Computed values

Q: What does PBE0-D3(BJ)//ωB97X-D3(BJ) give for the gas-phase dissociative electron attachment e⁻ + GeF2Br → GeF2 + Br⁻ (remark: not checked against measurements)?
A: The thermodynamic threshold (T = 0 K) is -2.04 eV.

Q: What does PBE0-D3(BJ)//ωB97X-D3(BJ) give for dissociative ionization of gaseous SbI₂ into SbI + I⁺ + 2 e⁻ by electron impact (remark: not checked against measurements)?
A: The thermodynamic threshold (T = 0 K) is 12.48 eV.